Formula; Space group; Case; Method; Result
NbRu2Fe; No. 225; neutral Nb antisite on the Ru site (NbRu), supercell of 32 atoms; SCAN+rVV10; "average DOS within approximately ±0.4 eV of the Fermi level 0.520 states/eV per atom; spin polarization near the Fermi level -23.63 %; net spin magnetic moment per cell 35.01 Bohr magnetons; largest local magnetic moment (spin contribution) 3.431 Bohr magnetons"
YPd8Cu4; C2/m; -; HSE06 hybrid DFT; average DOS within approximately ±0.4 eV of the Fermi level 0.353 states/eV per atom
Sn3Ge6Si; No. 8; -; HSE06 hybrid DFT; average DOS within approximately ±0.4 eV of the Fermi level 0.014 states/eV per atom
Ca2Pt3Cu; No. 166; -; r2SCAN+SOC; average DOS within approximately ±0.4 eV of the Fermi level 0.486 states/eV per atom
Ti2GaC; No. 166; neutral Ga-site vacancy (VGa), supercell of 64 atoms; r2SCAN+SOC; average DOS within approximately ±0.4 eV of the Fermi level 0.394 states/eV per atom
1T-TiTe2; No. 164; -; OFR2; average DOS within approximately ±0.4 eV of the Fermi level 0.487 states/eV per atom
Sb10Se3; No. 166; Br dopant on a Se site (BrSe) (6-fold site), site fraction 1/12; DFT-LDA; average DOS within approximately ±0.4 eV of the Fermi level 0.216 states/eV per atom
CaCuAs; No. 109; neutral Cu antisite on the As site (CuAs), supercell of 30 atoms; SOGGA; average DOS within approximately ±0.4 eV of the Fermi level 0.321 states/eV per atom